[PET-OMAD-S (machine-learned potential)] RuCuTi2 (Fm-3m): longitudinal wave velocity of the polycrystalline aggregate = 5.124 km s⁻¹, polycrystalline shear wave velocity = 1.893 km s⁻¹, θD from the mean sound velocity = 264.9 K
[HSE06+BSE] monoclinic ordered NaAlS₀.₅Se₁.₅ (C2): BSE refractive index at 589 nm = 2.397